Simulation summary

At the rVV10 level, C28H14O6 (P21/c) shows a lattice constant a of 7.175 Å, a lattice constant b of 7.614 Å, a lattice constant c of 17.45 Å, a density of 1.588 g/cm³, a mean distance to the nearest neighbour of 1.189 Å and a β of the conventional cell of 101.7 °.

According to DFT-r2SCAN, NbWPtCu (Pmm2) (at 4 GPa) has a lattice constant a of 2.717 Å, a lattice constant b of 4.456 Å, a lattice constant c of 4.893 Å, a density of 15.01 g/cm³, a mean distance to the nearest neighbour of 2.713 Å and a shortest distance from Cu to its first shell of neighbours of 2.709 Å.